Calculated properties

aqueous-phase [Pt(C$_{3}$H$_{4}$N$_{2}$)(H$_{2}$O)$_{3}$]2+, square planar, singlet, ligand bound by 1 ring N, protonated at ring N; ligand, in any protonation state: imidazole; ωB97M-V/SMD//B3LYP-D4 with no outer waters; Wiberg bond order from Pt to the ligand's ring N 0.53; lowest Wiberg bond order from Pt to water 0.30; highest Wiberg bond order from Pt to water 0.37